Calculated properties

r²SCAN predicts that the (112) surface of KMnSe2 (I-4m2) has a specific surface energy of 0.35 J m⁻².

r²SCAN predicts that the (11-1) surface of Zr3Pt2CuIn2Sb (Cm) has a specific surface energy of 1.59 J m⁻².

r²SCAN predicts that the (110) orthorhombic SnGe2 surface (Pmma) has a specific surface energy of 0.82 J m⁻².

r²SCAN gives the (110) orthorhombic Ni11Ir24Sb surface (Pmmm) a specific surface energy of 2.30 J m⁻².

r²SCAN predicts that the (110) tetragonal Cr2RhO6 surface (P42/mnm) has a specific surface energy of 1.24 J m⁻².

r2SCAN+rVV10 gives the (21-31) hexagonal Nb3AsS3 surface (P63/m) a specific surface energy of 1.14 J m⁻².

r²SCAN predicts that the (013) orthorhombic Y3Ge8 surface (Immm) has a specific surface energy of 0.77 J m⁻².

r²SCAN predicts that the (0001) trigonal Co2OsAl3 surface (P-3m1) has a specific surface energy of 2.53 J m⁻².